Computed values

When Zn4Si2O7(OH)2·H2O (Imm2) is calculated with r2SCAN, the theoretical energy band gap is 3.84 eV.